Compound & Symmetry & Case & Theory & Energy relative to the Cm order with 44% unlike pairs [meV/atom] \\
\hline
GaAl$_2$N$_3$ & Cm, #8 & Cm ordered phase, 39% dissimilar pairs & MACE-MPA-0 (machine-learned potential) & -0.969 \\
ordered CdS$_{0.5}$Se$_{0.5}$ & Cm, #8 & Cm ordered phase, 56% dissimilar pairs & DFT (LDA) & -2.326 \\